{"compound": "Sn4C5", "space_group": "C2/m, monoclinic", "method": "r²SCAN", "remark": "doubtful: it includes the strain energy of another functional's geometry", "ΔEf [eV/atom]": 1.61}
{"compound": "V5S4", "space_group": "I4/m, tetragonal", "system": "uniaxial [001] strain of +0.5%", "method": "r²SCAN", "calculated energy gap [eV]": 0.00}
{"compound": "La3Ag3Si2Ge", "space_group": "P-62m, hexagonal", "method": "PBEsol", "lowest ω_opt(Γ) (< 0 if imaginary) [cm^-1]": 83.91}
{"compound": "Sr2ScAuO6", "space_group": "Fm-3m", "method": "PBEsol", "ΔEf [eV/atom]": -2.18}
{"compound": "Ni2Au2Sn3", "space_group": "Amm2, orthorhombic", "method": "PBEsol", "remark": "without LO-TO splitting", "top zone-centre optical mode [cm^-1]": 210}
{"compound": "Sn3Si2GeN8", "space_group": "Cm", "system": "at 2.5 GPa", "method": "MVS", "effective mass of electrons [mₑ]": 0.31}
{"compound": "CaYB2S6", "space_group": "R-3, rhombohedral", "system": "at 1 GPa", "method": "PBEsol", "DOS within ~0.2 eV of EF [states/eV per atom]": 0.680}
{"compound": "YPdSn2", "space_group": "P4/nmm, tetragonal", "method": "PET-OMat-S (machine-learned potential)", "bulk elastic modulus [GPa]": 62}